r²SCAN+rVV10 gives the reaction Hf(NMe2)4 → Hf(NMe2)3* + NMe2* (Hf(NMe2)4 = tetrakis(dimethylamido)hafnium) at a full inhibitor layer of ethanol (bound by EtOH → C2H5O* + ½ H2; 5.4 per nm²), less one molecule per cell, on bare Co(0001) (1.47 nm² cell) (remark: an unconfirmed saddle; the reference layer relaxed to a lower form) a Bader charge of the reacting Co atom at the transition state of 0.22 e, a Bader charge of the reacting Hf atom at the transition state of 2.34 e and a Bader charge of the reacting N atom at the transition state of -1.12 e.